KBC in P-6m2 | DFT-PBEsol | lowest optical phonon at the zone centre (negative if imaginary): 168.9 cm⁻¹
MnPt5 in Cmmm | PET-OMat-S (machine-learned potential) | volume: 15 Å³ per atom
AlBNP in Pmc2_1, ε_biax = +1.5% in the (100) plane | DFT-PBEsol (remark: without LO-TO splitting) | highest zone-center phonon: 861 cm⁻¹
C2Si3 in Cm | DFT-PBEsol | volume: 12 Å³ per atom
Sc2In2GaN5 in R3m | DFT-PBEsol | static dielectric constant: 48
Ag2RuBr6 in R-3 | PBEsol+SOC | largest spin moment on one atom: 0.980 μB | largest orbital moment on one atom, in size: 0.159 μB
CsCdYF6 in P312 | hybrid DFT (HSE06) | computed band gap: 7.2 eV
chalcopyrite BeSiN2, under 10 GPa pressure | PET-OMat-S (machine-learned potential) | mean lattice thermal conductivity at 300 K: 204.6 W/(m K) | lattice thermal conductivity across the c axis at 300 K: 196.9 W/(m K) | lattice thermal conductivity along the c axis at 300 K: 220.1 W/(m K) | mean lattice thermal conductivity at 300 K with a single isotope of each element: 215.3 W/(m K)
CsBiSeTe in R3m | DFT (r2SCAN) | computed band gap: 1.4 eV
ordered Cd0.4Hg0.2Zn0.4Te in R3m | GAM | volume: 36 Å³ per atom
ordered Ga0.25Al0.75P0.5Sb0.5 in P-4m2 | PET-OMat-S (machine-learned potential) | formation energy: -0.3 eV per atom
Cd6ZnSe7 in R3m | hybrid DFT (HSE06) | volume: 28 Å³ per atom
Cu3AuInSn in P3m1 | N12 | volume: 16 Å³ per atom
Hf2Zr3NbN6 in P-6m2 | PET-OMAD-S (machine-learned potential) | bulk modulus: 245 GPa
Zn3MoN4 in I-42m | PET-OMat-S (machine-learned potential) | formation energy: -0.3 eV per atom
MgCdZnS3 in R3m, +2% strain applied along the [11-20] axis | HSE12s | computed band gap: 2.9 eV
Pt2AuLi3 in P4/mmm, under 3 GPa pressure | hybrid DFT (HSE06) | volume: 13 Å³ per atom
Na2CuPS4 in I-42m | TASK | hole mass (harmonic mean over directions): 2.852 m_e
H3SBr in R3m | r2SCAN+D3(BJ) (remark: doubtful: it relaxed to a cell whose proportions differ from the given one's by over 8%; without LO-TO splitting) | highest zone-center phonon: 2158 cm⁻¹
ScTiSi in P4/nmm | DFT-PBEsol | phonon-limited resistivity at 300 K: 47 μΩ cm
NbCu3 in P4/mmm | DFT (r2SCAN) | volume: 13 Å³ per atom
TaSb2 in I4/mmm, in the HfSb2 lattice | hybrid DFT (HSE06) | density of states within about 0.2 eV of the Fermi level: 0.491 states/eV per atom
Ba2NiCu in Amm2, on the lattice of Ba2PtCu | DFT-PBEsol | phonon-limited resistivity at 300 K: 51 μΩ cm
ordered CdS0.75Te0.125Se0.125 in Pm | vdW-DF3-opt1 | volume: 27 Å³ per atom